Calculated properties

At the PBE+D3(BJ) level, In3GaTeSe3 [Pm] (-0.75% biaxial strain parallel to (001)) shows an E_strained − E_unstrained of 0.816 meV atom⁻¹ and a mean biaxial stress (tension positive) of -0.570 GPa.